Computed values

According to PET-OMat-S (machine-learned potential), CoNi (space group Pm-3m) has a cell volume per atom of 10.9 Å³ per atom.

At the SevenNet-0 (machine-learned potential) level, Y4O3 (space group R-3m) (at 4 GPa) shows a cell volume per atom of 16.4 Å³ per atom.